Simulation summary

compound & symmetry & system & functional & remark & result \\
\hline
amorphous In-Ga-Zn oxide (In:Ga:Zn = 3:2:1) & - & Zn atom (bonded to 4 O; 2.87 Å from the defect) at an O vacancy (charge +2; the missing O was bonded to 2 In and 1 Ga; nearest metals Ga at 2.3 Å, In at 2.5 Å, In at 2.6 Å, Zn at 2.9 Å and In at 3.1 Å) & HSE06 on r2SCAN geometries & such values missed their lab check; a learned potential made the glass; the sign means little, as η is near 1 & ⁶⁷Zn C_Q -9.5 MHz \\
diffusion of the Si self-interstitial along the coincidence interface of B20 CoSi(001) with bcc Ta(110) & - & near-coincidence match 6:15, rotated through 1°, Ta layer strained in plane by 2.7% and -3.2% & RPBE & the same calculation in r2SCAN missed its lab check; an idealized interface; not relaxed in its magnetic state; the interface was relaxed in a higher electronic state & [100] migration barrier 1.54 eV; [010] migration barrier 1.54 eV \\
zinc blende AlN with Ga on 8.33% of the cation sites and Y on 8.33% of the cation sites & - & stress-free, one quasi-random Al40Ga4Y4N48 cell & HSE06 on r2SCAN+rVV10 geometries & this method missed its lab check & calculated E$_{gap}$ (counting any defect levels) 4.28 eV \\
α-Al$_{2}$O$_{3}$(0001) hydroxylated to 15.3 bridging OH/nm² & - & reaction O-H* + O-Al(NMe2)2* → (O)2Al(NMe2)* + HNMe2 (later ligand exchange; following O-H* + Al(NMe2)3 → O-Al(NMe2)2* + HNMe2; the grafted Al is bonded to one O and one OH of the surface), slab area 1.37 nm² per cell & r2SCAN+rVV10 & so low a frequency is only rough & lower bound on the imaginary frequency of the transition state 88 1/cm \\
wurtzite Al$_{0.67}$Sc$_{0.33}$N alloyed with Hf at 8.33% of the metal sites and C at 8.33% of the non-metal sites & - & zero external stress, random alloy modelled by one Al$_{28}$Sc$_{16}$Hf$_{4}$C$_{4}$N$_{44}$ SQS & HSE06 & the same calculation in r2SCAN+rVV10 missed its lab check & optical dielectric constant normal to the c-axis 5.19; out-of-plane optical dielectric constant (parallel to c) 5.59 \\
zincblende gallium(III) arsenide & F$\bar{4}$3m, No. 216 & gallium-site palladium, charge 0, spin 3/2, about Td symmetry, nucleus: Ga with 4 As at 2.45 to 2.46 Å, 3.99 Å from the atom with the most spin, mean of 12 alike & r2SCAN on HSE06 geometries & the ground state is unsure; the isotropic part lacks core polarization; in a test radical the isotropic part was over 25% off the all-electron value & A$_{iso}$(⁶⁹Ga) 11.2 MHz; anisotropic part (A∥ − a$_{iso}$)/2 of the ⁶⁹Ga hyperfine interaction 1.96 MHz \\
amorphous Ga-Zn oxide (Ga:Zn = 1:2) & - & H atom (neighbours Ga at 1.54 Å (which has 3 O); nearest O at 2.77 and 2.82 Å) at an O vacancy holding one H (charge -1; as H on metal; the missing O was bonded to 3 Ga; nearest metals Ga at 1.5 Å, Ga at 1.9 Å, Ga at 2.0 Å, Zn at 2.5 Å and Zn at 3.4 Å) & r²SCAN & such values missed their lab check, which had only other elements; a learned potential made the glass; it may ionize in a larger cell; metals trap two of the electrons, and in HSE06 such forms are almost never as stable as charge +1 & C_Q(²H) 0.078 MHz; electric-field-gradient (EFG) asymmetry η 0.01 \\
interstitial O near the interface of HfO2/SiO2 on Si(110) & - & 4.0 Å into the amorphous HfO2 from interface 3, the second interface of SiO2 with HfO2, bonded to 2 Hf + 1 O at charge 0, bonded to 3 Hf at charge -2, Fermi level at the VBM of Si, against O2 molecules & HISS & one site in one model; the defect moves or rebonds away from this site; its depth differs with its charge; not checked against measurements & formation energy for a defect charge of -2 -2.16 eV \\
NiAl & Pm-3m & randomly placed Ge atoms on Al sites, 6.1 per 100 lattice sites, or 12% of the Al sites & GGA-PBEsol & - & N(E$_{F}$) 0.39 states/(eV atom) \\
tetragonal lead titanium oxide & P4mm, No. 99 & lead-site rhodium & r²SCAN & - & nearest-neighbour Rh–O distance, charge state 0 2.03 Å; Rh displacement from the ideal lattice site, charge state 0 1.69 Å; nearest-neighbour Rh–O distance, charge state -1 2.04 Å; Rh displacement from the ideal lattice site, charge state -1 1.58 Å \\
a shorted capacitor of polar (Pca21) Hf0.5Zr0.5O2 (001) between Ta-ended TaN(111) electrodes & - & 8 cation planes thick, ordered alloy, rock-salt TaN strained to fit the film, abrupt single-domain model, polarization counted from cubic fluorite, with 1/2 O removed and 1/2 N added for each outermost cation at its top interface, polarized away from the top interface, at the interface that the polarization points toward & r2SCAN+rVV10 & not checked against measurements; an electrode reconstructed & areal density of O(film)–Ta(electrode) contacts 10.1 per nm²; shortest contact distance between film O and electrode Ta atoms 2.00 Å; average O(film)–Ta(electrode) bond length 2.12 Å; areal density of Hf(film)–Ta(electrode) contacts 15.1 per nm²; shortest contact distance between film Hf and electrode Ta atoms 2.90 Å; average Hf(film)–Ta(electrode) bond length 3.35 Å \\
a Ge vacancy near the interface of HfO2 on Ge(001) & - & 4.7 Å into the Ge from interface 1, the upper (001) face of Ge against HfO2, at a site bonded to 4 Ge & TASK & one site in one model; one charge is only metastable; the same calculation in HSE06 missed its lab check & Fermi energy relative to the Ge VBM at which charge states +2 and +1 are equally stable -0.50 eV; Fermi energy relative to the Ge VBM at which charge states +1 and 0 are equally stable -0.76 eV \\
amorphous multicomponent oxide with In, Ga and Zn cations in a mole ratio of 2:1:3 & - & O atom (neighbours Ga at 1.92 Å (which has 4 O), In at 2.19 Å (6 O), In at 2.21 Å (5 O), In at 2.43 Å (6 O); 2.69 Å from the defect) at an O vacancy (charge +2; the missing O was bonded to 3 In and 1 Zn; nearest metals In at 2.2 Å, Zn at 2.4 Å, In at 2.4 Å, In at 2.5 Å and Zn at 2.8 Å), broadening of 1 eV, energy axis shifted so the ZnO peak matches experiment & r2SCAN with a full core hole & such values missed their lab check; a learned potential made the glass & rising-edge energy at 0.25 Mb in the O K-edge absorption spectrum 532.00 eV; normalized first moment of the O K-edge XAS spectrum over 528–548 eV 538.12 eV; energy position of peak 1 of 2 in the O K-edge X-ray absorption near-edge structure 533.8 eV; photon energy of O K-edge absorption peak 2 of 2 538.4 eV \\
reaction SiIOC(CH$_{3}$)(CHC(CH$_{3}$)(O))* → acac* + SiI* on Ni/Si-terminated NiSi(010) (axes b < a < c) & - & acac: acetylacetonate & RPBE//rev-vdW-DF2 & not checked against measurements & reaction energy at infinite separation of the adsorbed species -0.53 eV \\
cobalt disilicide & Fm$\bar{3}$m, No. 225 & migration of the chromium interstitial & RPBE on r2SCAN geometries & - & transition-state chromium magnetic moment 1.95 μ_B \\
monoclinic hafnium dioxide & - & defect pair of hafnium-site scandium and hafnium-site tin, q = 0, S = 1/2, approximately C1 symmetry & PBEsol on HSE06 geometries & - & N↑ − N↓ summed over all Hf atoms -0.04 electrons; N↑ − N↓ summed over all O atoms 1.05 electrons; N↑ − N↓ summed over all Sc atoms -0.01 electrons; N↑ − N↓ summed over all Sn atoms 0.00 electrons \\